Simulation summary

Formula, System, Theory, Remark, "Theoretical intrinsic coercivity from the steepest slope of the polarization-reversal path, forward [MV/cm]", "Intrinsic coercive field from the maximum slope of the switching path, backward [MV/cm]"
"Pca2_1 Hf0.5Zr0.5O2:(Al,Ga) with 3.12% Al and 3.12% Ga on the cation sublattice and 1.56% charge-compensating V_O on the O sublattice", "zero stress, single Hf15Zr15AlGaO63 SQS cell, homogeneous polarization switching with polar and spacer layers interchanged", r2SCAN+rVV10, this method missed its lab check; real films switch at far lower fields, 8.3, 6.4